Calculated properties

## the reaction MoOI3* → MoI3* + O* on Mo(110)
harmonic transition-state theory on rev-vdW-DF2 results
remark: this method missed its lab check on barriers; a bond is so stretched that an adsorbate may be little more than its pieces; further bonds break past the saddle
log10 of the backward rate constant in site⁻¹ s⁻¹ at 300 °C and unit coverages: 8.3

## the reaction Al(CH3)3* + RuOF4* → Al(CH3)3F* + RuOF3* on Ru(0001)
harmonic transition-state theory on optB88-vdW//rev-vdW-DF2 results
remark: the same calculation in rev-vdW-DF2 missed its lab check on barriers; a bond is so stretched that an adsorbate may be little more than its pieces; a pose with a barely broken bond is lower; only an estimate, as no saddle converged
log10 of the backward rate constant in site⁻¹ s⁻¹ at 300 °C and unit coverages: -3.5

## reaction Al(CH3CH(CH2)CH3)(EtCp)* → Al(CH3CH(CH2)CH3)* + (EtCp)* on Al/Co-terminated CoAl(110)
harmonic transition-state theory on optB88-vdW//rev-vdW-DF2 results
remark: the same calculation in rev-vdW-DF2 missed its lab check on barriers
log10 of the backward rate constant in site⁻¹ s⁻¹ at 300 °C and unit coverages: 8.1

## reaction Si2* → 2 Si* on Si-terminated TaSi2(10-12)
harmonic transition-state theory on rev-vdW-DF2 results
remark: this method missed its lab check on barriers; the saddle has no imaginary mode on a rigid slab; the surface itself rearranges
log10 of the backward rate constant in site⁻¹ s⁻¹ at 300 °C and unit coverages: 9.1

## the reaction HCl* + O* → OH* + Cl* on Al/Ni-terminated NiAl(110)
harmonic transition-state theory on r²SCAN+rVV10//rev-vdW-DF2 results
remark: the same calculation in rev-vdW-DF2 missed its lab check on barriers
log10 of the backward rate constant in site⁻¹ s⁻¹ at 300 °C and unit coverages: 6.1

## Co(CH$_2$CHCH$_2$)(CO)$_3$* decomposition to Co(CH$_2$CHCH)(CO)$_3$* + H* over Co/Si-terminated CoSi(100) with 14.1 atoms/nm² of predeposited silicon, in-plane cell area 1.56 nm²
harmonic transition-state theory on r²SCAN+rVV10//rev-vdW-DF2 results
remark: the same calculation in rev-vdW-DF2 missed its lab check on clean surfaces' barriers; the surface itself rearranges; an adsorbed state may be short-lived; the slab's lower magnetic state isn't used; may be too fast, as any rise to the separated fragments isn't counted
log10 of the backward rate constant in site⁻¹ s⁻¹ at 300 °C and unit coverages: -2.2

## decomposition Si$_3$H$_8$* → SiH$_3$SiHSiH$_3$* + H* over MnP-structured RhSi (011), Si termination, axes b < a < c
harmonic transition-state theory on optB88-vdW//rev-vdW-DF2 results
remark: the same calculation in rev-vdW-DF2 missed its lab check on barriers; an adsorbate has partly split; it probably has a faster way to split
log10 of the backward rate constant in site⁻¹ s⁻¹ at 300 °C and unit coverages: 0.2

## SiH$_2$Cl$_2$(a) → SiHCl$_2$(a) + H(a) on the Si-terminated (111) face of TiSi$_2$, Strukturbericht C54
harmonic transition-state theory on RPBE//rev-vdW-DF2 results
remark: no saddle, as the path falls straight to the products
log10 of the backward rate constant in site⁻¹ s⁻¹ at 300 °C and unit coverages: 9.5
log10 of the reactive sticking probability at 300 °C: -6.4

## elementary step SiI* → I* + Si* on the Si-terminated NbSi$_2$(10-12) slab
harmonic transition-state theory on optB88-vdW//rev-vdW-DF2 results
remark: the same calculation in rev-vdW-DF2 missed its lab check on barriers; the saddle is mainly another motion than the bond's breaking
log10 of the backward rate constant in site⁻¹ s⁻¹ at 300 °C and unit coverages: 6.0

## CNH$_2$* → NH$_2$* + C* on Al-terminated Al$_3$Ti(110)
harmonic transition-state theory on r²SCAN+rVV10//rev-vdW-DF2 results
remark: the same calculation in rev-vdW-DF2 missed its lab check on barriers; a lower minimum than the products' lies just after the saddle
log10 of the backward rate constant in site⁻¹ s⁻¹ at 300 °C and unit coverages: -1.3

## conversion of adsorbed AlH(CH$_3$)$_2$Cl and adsorbed Rh(PF$_3$)$_2$ into adsorbed Al(CH$_3$)$_2$Cl and adsorbed RhH(PF$_3$)$_2$ on Al/Rh-terminated RhAl(110)
harmonic transition-state theory on rev-vdW-DF2 results
remark: this method missed its lab check on barriers; the barrier may be far too high, as the path may not begin at the reactant's lowest pose; only an estimate, as no saddle converged
log10 of the backward rate constant in site⁻¹ s⁻¹ at 300 °C and unit coverages: 1.7

## surface reaction SiH$_3$Cl(ad) → SiH$_3$(ad) + Cl(ad) on the Si termination of tetragonal MoSi$_2$(112) in the presence of preadsorbed Si (16.9 atoms per nm²), in-plane cell area 1.24 nm²
harmonic transition-state theory on RPBE//rev-vdW-DF2 results
remark: the surface itself rearranges; the layer rearranges into a lower form than its reference; the layer has a lower arrangement that the search missed; counts from the reactant's rearranged layer
log10 of the backward rate constant in site⁻¹ s⁻¹ at 300 °C and unit coverages: -7.9

## the reaction Mo(NH2)I4* → Mo(NH2)I3* + I* on Mo/N-terminated β-Mo2N(001)
harmonic transition-state theory on rev-vdW-DF2 results
remark: this method missed its lab check on barriers; the program warned about an electronic state; close to its periodic image, so may depend on the cell's size; no saddle, as the path falls straight to the products
log10 of the backward rate constant in site⁻¹ s⁻¹ at 300 °C and unit coverages: 0.8

## surface step AlI$_2$* + CuI* → AlI$_3$* + Cu* on the aluminum-terminated (001) face of θ-CuAl$_2$
harmonic transition-state theory on RPBE//rev-vdW-DF2 results
remark: the surface itself rearranges; the saddle is only one stage's, and another may be higher; DFT didn't follow the whole path
log10 of the backward rate constant in site⁻¹ s⁻¹ at 300 °C and unit coverages: 10.8

## reaction Ir(C2H4)(Cp)* → Ir(C2H4)* + (Cp)* on Ir(211)
harmonic transition-state theory on r²SCAN+rVV10//rev-vdW-DF2 results
remark: the same calculation in rev-vdW-DF2 missed its lab check on barriers; no saddle, as the path falls straight to the products
log10 of the backward rate constant in site⁻¹ s⁻¹ at 300 °C and unit coverages: 2.7

## reaction SiICH$_2$CHCH$_2$* → CH$_2$CHCH$_2$* + SiI* on Si-terminated IrSi(011) (axes b < a < c)
harmonic transition-state theory on optB88-vdW//rev-vdW-DF2 results
remark: the same calculation in rev-vdW-DF2 missed its lab check on barriers; an adsorbate has partly split
log10 of the backward rate constant in site⁻¹ s⁻¹ at 300 °C and unit coverages: 6.4

## the reaction MoOCl4* → MoOCl3* + Cl* on Si-terminated Mo5Si3(110)
harmonic transition-state theory on rev-vdW-DF2 results
remark: this method missed its lab check on barriers; a bond is so stretched that an adsorbate may be little more than its pieces; it probably has a faster way to split
log10 of the backward rate constant in site⁻¹ s⁻¹ at 300 °C and unit coverages: 1.2

## the reaction Rh(acac)3* → Rh(CH3C(O)CHC(CH2)O)(acac)2* + H* on Rh(111) precovered with 15.9 Si per nm², 1.57 nm² cell, acac: acetylacetonate
harmonic transition-state theory on RPBE//rev-vdW-DF2 results
log10 of the backward rate constant in site⁻¹ s⁻¹ at 300 °C and unit coverages: 7.7
log10 of the reactive sticking probability at 300 °C: -30.4

## CH$_3$C(CH$_3$)NC* → CH$_3$C(CH$_2$)NC* + H* on Ni/Si-terminated NiSi(111)
harmonic transition-state theory on rev-vdW-DF2 results
remark: this method missed its lab check on barriers; the surface itself rearranges
log10 of the backward rate constant in site⁻¹ s⁻¹ at 300 °C and unit coverages: -1.2

## WOCl$_4$* + SiI$_3$* -> WOCl$_3$* + SiClI$_3$* on Si-terminated tetragonal WSi$_2$ (112)
harmonic transition-state theory on r²SCAN+rVV10//rev-vdW-DF2 results
remark: the same calculation in rev-vdW-DF2 missed its lab check on barriers; the surface itself rearranges; an adsorbate has partly split; close to its periodic image, so may depend on the cell's size; the barrier may be far too high, as the path may not begin at the reactant's lowest pose; only an estimate, as no saddle converged; further bonds break past the saddle
log10 of the backward rate constant in site⁻¹ s⁻¹ at 300 °C and unit coverages: 5.5

## the reaction cyclo[CH(SiI)CHCHCHCH]* → (Cp)* + SiI* on Ni-terminated δ-Ni2Si(100) (axes b < a < c)
harmonic transition-state theory on optB88-vdW//rev-vdW-DF2 results
remark: the same calculation in rev-vdW-DF2 missed its lab check on barriers; a bond is so stretched that an adsorbate may be little more than its pieces
log10 of the backward rate constant in site⁻¹ s⁻¹ at 300 °C and unit coverages: 6.4

## dissociation of adsorbed CH$_3$CHC into adsorbed CH$_2$CHC and an adsorbed H atom on Si-terminated PtSi(011) (axes b < a < c)
harmonic transition-state theory on rev-vdW-DF2 results
remark: this method missed its lab check on barriers
log10 of the backward rate constant in site⁻¹ s⁻¹ at 300 °C and unit coverages: 2.4

## AlH(CH$_3$)$_2$Cl* → Al(CH$_3$)$_2$Cl* + H* on Al/Ir-terminated IrAl(110)
harmonic transition-state theory on rev-vdW-DF2 results
remark: this method missed its lab check on barriers
log10 of the backward rate constant in site⁻¹ s⁻¹ at 300 °C and unit coverages: 11.0

## SiI$_3$CH$_3$* dissociation to SiI$_2$CH$_3$* + I* over Si-terminated TiSi(210) (lattice constants b < c < a)
harmonic transition-state theory on optB88-vdW//rev-vdW-DF2 results
remark: the same calculation in rev-vdW-DF2 missed its lab check on barriers; the saddle is mainly another motion than the bond's breaking
log10 of the backward rate constant in site⁻¹ s⁻¹ at 300 °C and unit coverages: 4.6
log10 of the reactive sticking probability at 300 °C: 0.0